SrPtGe2Si (I4mm) was studied in DFT-r2SCAN, where its crystal density equals 7.632 g/cm³, its average nearest-neighbor distance ⟨dNN⟩ equals 2.621 Å, its lattice constant a equals 4.471 Å, its unit-cell edge length c equals 9.929 Å and its ⟨dNN⟩ (Pt site, 5-fold coordination) equals 2.498 Å.
Within DFT-r2SCAN, AgBaNaPbSe4 (I-4, tetragonal) is found to have an average electron effective mass of 0.33 m₀.